Simulation summary

bare rutile TiO2(110), ordered monolayer of the thiol C11H24S (R-SH → RS* + H*, R = undecyl, H* on a surface anion) | rev-vdW-DF2 (remark: this kind of calculation missed its lab check; sensitive to the slab's thickness; at one density or more, not every molecule is bonded to the surface; at one density or more, protons moved, so the layer isn't quite the equation's product) | coverage Γ of lowest E per molecule (tested at 2.61, 3.49 and 5.23) 2.61 molecules/nm²